First-principles data

Compound  Symmetry  Case  Theory  Remark  Result
hydroxyl-covered (0001) face of alpha-Al<sub>2</sub>O<sub>3</sub> bearing 15.3 bridged OH groups per square nanometre  -  Cl atom (in Cl5Ga2; bonded to Ga; accepting an H bond from O; Cl-Ga 2.18 Å; one of 2 alike) of the adsorbed product of the step O-H* + Ga2Cl6 → O-Ga2Cl5* + HCl, surface concentration Γ = 0.73 nm⁻²  HSE06 ΔSCF on r²SCAN+rVV10 geometries  its lab check passed, but had no case like this; the product may have lower forms  core-level Cl 2p3/2 binding energy (from the vacuum level of the adsorbate-free surface, calibrated to one measured line) 202.84 eV
aqueous conversion of [Sn(C2H3O2)(OH)(H2O)] (distorted trigonal pyramidal, singlet, ligand bound by 1 carboxyl O) to [Sn(C2H3O2)(OH)(H2O)] (seesaw, singlet, ligand bound by 2 carboxyl O)  -  ligand, in any protonation state: acetate  LC-ωPBE-D3(BJ)/SMD//B3LYP-D4 with no outer waters  not checked against measurements  standard Gibbs energy change at 25 °C 0.3 kJ/mol
Fe atom inserted into amorphous Al<sub>2</sub>O<sub>3</sub>  -  defect charge +2, E<sub>F</sub> at mid-gap, mean over cells (lowest-energy site in each)  r²SCAN  not checked against measurements; a learned potential made the glass; the glass settled further in some cells  solution energy (against bulk Fe) 1.13 eV; solution energy (against a free Fe atom) -3.49 eV
TaN  P-62m  P migration by the interstitial mechanism, at rest P takes a site of N and pushes that atom out, in the fastest direction, along [001], under 1 bar each of PH3 and H2, as if the solution stayed dilute and no compound formed  RPBE + harmonic transition-state theory on rescaled r²SCAN geometries and vibrations  not checked against measurements; the small cell strains the interstitial, raising its energy; the small cell strains the saddle, raising its energy; one saddle of the network is mostly a move of host atoms, with an assumed prefactor; a lower path may have been missed  log10 of the permeability in atoms/(m s) (100 °C) -98.6; log10 of the permeability in atoms/(m s) (400 °C) -44.8; log10 of the permeability in atoms/(m s) (800 °C) -19.7
monoclinic HfO2(010) between W(110) electrodes  -  W atom (bonded to 1 O at 2.31 Å and 8 W at 2.67 to 3.33 Å; 2.7 Å from the defect's centre; 0.3 Å outside the electrode's outer plane) at Si on Hf's site (2.8 Å into the monoclinic HfO2(010) from the electrode's outer plane) in a stack  PBEsol ΔSCF on r²SCAN geometries  atoms' shifts narrowly missed their lab check; one small model of the interface; includes a wider rearrangement of the stack; atoms move off their sites  core-level W 4f binding-energy shift (relative to the same atom without the defect) 0.23 eV; initial-state part of the W 4f shift (relative to the same atom without the defect) 0.34 eV; final-state (screening) part of the W 4f shift (relative to the same atom without the defect) -0.11 eV
reaction Ir(C2H4)2(Cp)* → Ir(C2H4)2* + (Cp)* on Ir(211)  -  -  harmonic transition-state theory on rev-vdW-DF2  this method missed its lab check on barriers; the saddle has no imaginary mode on a rigid slab; it probably has a faster way to split  log10 of the backward rate constant in s⁻¹ (300 °C, per site at unit coverages) 5.6
Si0.5Ge0.5(100), with OH on each dimer's Si and H on its Ge, on alternate sides of the row  -  etch step (*Ge)(*GeH)(*Si)Si(OH) + HF(g) + H2O(g) → (*GeH)(*Si)SiF(OH) + *GeH + H2O(g) (HF breaking the Si-Ge back bond, with H2O as the proton's relay), at the Si that starts bonded to O at 1.66, Si at 2.36, Ge at 2.39 and Ge at 2.47 Å, whose 2.39 Å bond breaks, 1.22 nm² cell  RPBE//r²SCAN+rVV10  not checked against measurements; one random arrangement of the alloy  co-adsorption energy of both molecules before reaction (negative if bound) -0.59 eV
anatase TiO<sub>2</sub>  #141  Co-on-Ti substitution, charge 0, spin 1/2, about C2v symmetry, nucleus: Ti with 6 O at 1.94 to 1.96 Å, 3.74 Å from the atom with the most spin, mean of 2 alike  r²SCAN on HSE06 geometries  a lower, rearranged state exists  net spin on the atom (in its Voronoi cell) 0.005 electrons
pristine GaN(10-10)  -  surface N atom (bonded to 3 Ga, and to O of the adsorbate; 0.2 Å below the adsorbate-free surface's top heavy atom) beside adsorbed atomic O, surface concentration Γ = 1.01 nm⁻²  PBEsol ΔSCF on r²SCAN+rVV10 geometries  its lab check passed, but had no case like this  core-level N 1s binding energy (from the vacuum level of the adsorbate-free surface, calibrated to one measured line) 402.97 eV; core-level N 1s binding-energy shift (relative to the substrate's own line) 0.89 eV
cubic Y<sub>2</sub>O<sub>3</sub>  #206  O-O pair (O<sub>i</sub>–O<sub>i</sub>), +1 charge state, S = 1/2, symmetry close to C1  PBEsol on HSE06 geometries  -  net spin on all the O atoms 1.00 electrons; net spin on all the Y atoms 0.00 electrons
homogeneous gas-phase reaction of the Ta(N(CH<sub>3</sub>)<sub>2</sub>)5 precursor with Si<sub>2</sub>H<sub>6</sub> (silylated product Ta(N(CH<sub>3</sub>)<sub>2</sub>)4(SiH<sub>3</sub>), byproduct SiH<sub>3</sub>N(CH<sub>3</sub>)<sub>2</sub>)  -  -  ωB97X-D3(BJ)  -  Ta-Si distance (new bond in the first product) 2.64 Å; Ta-Si Mayer bond order (new bond in the first product) 0.95; Hirshfeld charge on the Ta in the first product 0.61 e; Si-N distance (new bond in the second product) 1.72 Å; Si-N Mayer bond order (new bond in the second product) 1.11; Hirshfeld charge on the Si in the second product 0.34 e
α-cristobalite SiO2(101) with 4.9 F per nm², then modified (O replaced by 2 F: 3.7 per nm²)  -  recoil ejection of SiF3 from the surface, kick along the outward normal to the group SiF3 as a whole, which has 1 Si-O bond to the surface and whose Si lies 1.02 Å below the highest atom, 1.63 nm² cell at 0 K, one trajectory after a recoil of 10.96 eV, the departing fragment being the kicked atoms with any ligands that hung on them, less any that have broken away  r²SCAN molecular dynamics  -  magnetic moment within the departing fragment's atomic spheres (at 192.45 fs) 0.02 μB; magnetic moment within the departing fragment's atomic spheres (at 240.45 fs) 0.02 μB
a bilayer of WSiGeN4 (N-Ge-N-W-N-Si-N from the bottom) on WSi2N4 with its upper layer shifted 5/12 of the cell's long diagonal from AbBcBbA AcCbCcA stacking  -  sites lettered from the bottom, anions in capitals, strained to a common lattice, AbBcBbA BaAcAaB is at 1/3  r²SCAN+rVV10  not checked against measurements  energy relative to AbBcBbA BaAcAaB stacking 14.62 meV per unit cell; interlayer spacing between the facing atomic planes 2.916 Å; electrostatic potential step (vacuum above minus below) 592.2 mV
amorphous indium zinc oxide with an atomic In:Zn ratio of 5:1  -  In atom (bonded to 5 O and 1 H; to 6 O without the defect; 2.01 Å from the defect) at an O vacancy holding one H (charge +1; as H on metal; the missing O was bonded to 3 In and 1 Zn; nearest metals In at 1.8 Å, In at 2.0 Å, Zn at 2.2 Å, In at 2.4 Å and In at 3.4 Å)  r²SCAN  such values missed their lab check, which had only other elements; a learned potential made the glass; includes a lasting rearrangement of the glass  quadrupole coupling C_Q of ¹¹⁵In 289 MHz; field-gradient asymmetry η 0.11
acac adlayer on the Al-terminated (10-11) surface of Ni<sub>2</sub>Al<sub>3</sub>  -  1.93 nm² cell, acac: acetylacetonate  rev-vdW-DF2  not checked against measurements; at best metastable in rev-vdW-DF2; a forced packing, past saturation  mean formation energy per adsorbate (4.1 per nm², against CH4(g), H2O(g) and H2(g)) 3.39 eV
Mg and Zr co-doped wurtzite GaN (16.7% and 16.7% of cation sites, respectively)  -  (0001) film, biaxial strain ε = 0%, one Ga<sub>32</sub>Mg<sub>8</sub>Zr<sub>8</sub>N<sub>48</sub> quasirandom cell, lowest-lying unconstrained +P to −P path found, 48 f.u.  r²SCAN+rVV10  -  volume per cation site (at the transition state) 24.70 Å³; c/a ratio (at the transition state) 1.607; computed band gap (at the transition state) 1.91 eV